Task: estimate the DFT (r2SCAN) result for B2NSb (space group P3m1).
Answer: DOS near E_F (about ±0.2 eV) 0.213 states/eV per atom and mean magnitude of the group velocity on the Fermi surface 4.159 10⁵ m/s

Q: What does DFT-PBEsol give for C2 In1 V1 (space group #156) (+2% [0001] uniaxial strain, lateral dimensions fixed) (remark: doubtful)?
A: The DOS near E_F (about ±0.2 eV) is 0.364 states/eV per atom.